Simulation summary

Ag2Ta(11-22) (P6/mmm); r2SCAN meta-GGA; work function Φ: 4.40 eV
Sn2Th3N2(001) (C2/m); r2SCAN+rVV10; work function Φ: 4.18 eV
Al5Mn(01-12) (R-3c); r2SCAN meta-GGA; work function Φ: 4.19 eV
Ga4Co2Mn(0001) (R-3m); r2SCAN meta-GGA; work function Φ: 4.44 eV
Mg2BiN (Imma), (100) surface; r2SCAN+rVV10; work function Φ: 4.13 eV
ZnTiHfN(010) (Cmcm); r2SCAN meta-GGA; work function Φ: 4.44 eV
PdMgCa(112) (Pnma); r2SCAN meta-GGA; work function Φ: 3.36 eV
Al4Ag4Sc3(101) (Immm); r2SCAN meta-GGA; work function Φ: 3.25 eV